First-principles data

formula	symmetry	case	functional	result
rhombohedral B2Al5As4Bi3	R3m, #160	-	SCAN+rVV10	computed band gap E_g 0.00 eV
cubic IrSn2	Fm-3m, #225	+1.5% biaxial strain in the (110) plane, other dimensions held	r²SCAN	mean nearest-neighbour distance 2.781 angstrom; distance from iridium to the closest atom in its first coordination shell 2.781 angstrom; maximum first-shell Ir–neighbour separation r_max 2.795 angstrom